amorphous InGaZnO4, O atom (bonded to 3 In; 3.41 Å from the defect) at interstitial H (charge -1; as H on metal; nearest metals Ga at 1.8 Å, In at 2.0 Å, Zn at 2.3 Å, Ga at 2.9 Å and In at 3.2 Å) by r2SCAN (remark: such values missed their lab check; a learned potential made the glass; usually not the lowest form at this charge; includes a lasting rearrangement of the glass) → ¹⁷O quadrupole coupling constant (C_Q) 4.73 MHz, quadrupolar asymmetry parameter η_Q 0.45